r²SCAN+rVV10 predicts that the short-circuited Mo(110)/Pca2_1-Hf$_{0.5}$Zr$_{0.5}$O$_2$(001)/Mo(110) heterostructure (8 cation planes thick, ordered alloy, bcc Mo strained to fit the film, abrupt single-domain model, polarization counted from cubic fluorite, with Sr in place of all the outermost cations and 1 O removed for each outermost cation at its top interface, polarized away from the top interface, at the interface that the polarization points away from) (remark: not checked against measurements; the film reconstructed here) has an areal density of contacts between oxygen in the film and molybdenum in the electrode of 11.4 per nm², a min. contact length (film O to electrode Mo) of 2.09 Å, a mean interfacial bond length between film O and electrode Mo of 2.14 Å, an areal density of contacts between strontium in the film and molybdenum in the electrode of 24.0 per nm², a min. contact length (film Sr to electrode Mo) of 3.15 Å and a mean interfacial bond length between film Sr and electrode Mo of 3.73 Å.